Computed values

Co (Fm-3m, #225), tensile loading in the [100] direction, uniaxial stress state; GGA-PBEsol (remark: past the first instability in PBEsol); ε<sub>trans</sub> along [010] at ε<sub>axial</sub> = +15% -3.8 %; ε<sub>trans</sub> along [010] at ε<sub>axial</sub> = +17.5% -4.2 %; ε<sub>trans</sub> along [010] at ε<sub>axial</sub> = +20% -4.5 %; ε<sub>trans</sub> along [010] at ε<sub>axial</sub> = +22.5% -4.8 %; ε<sub>trans</sub> along [010] at ε<sub>axial</sub> = +25% -5.2 %; ε<sub>trans</sub> along [010] at ε<sub>axial</sub> = +27.5% -5.5 %
Ru (P6<sub>3</sub>/mmc, #194), periodically ordered alloy containing 1 Sb_Ru per 16 Ru lattice sites, P-6m2 Ru<sub>15</sub>Sb cell, zero net charge, [0001] tensile loading, transverse and shear stresses relaxed; r2SCAN meta-GGA (remark: run without spin, though a magnetic state lies lower at the highest stress); lateral strain normal to both the tensile axis and [2-1-10] at 1% elongation -0.2 %; lateral strain normal to both the tensile axis and [2-1-10] at 2.5% elongation -0.6 %; lateral strain normal to both the tensile axis and [2-1-10] at 5% elongation -1.0 %; lateral strain normal to both the tensile axis and [2-1-10] at 7.5% elongation -1.5 %; lateral strain normal to both the tensile axis and [2-1-10] at 8.8% elongation -1.7 %; lateral strain normal to both the tensile axis and [2-1-10] at 10% elongation -1.9 %